Calculated properties

Compound; System; Theory; Remark; E_seg vs. substitutional solute in bulk RuAl (E_seg < 0: segregation favored) [eV]
Zn-for-Al substitution at the Σ5 (310)[001] symmetric tilt grain boundary in RuAl of CsCl type; on the most open Al site of the GB, 1 solute/0.84 nm²; r²SCAN; not checked against measurements; -0.69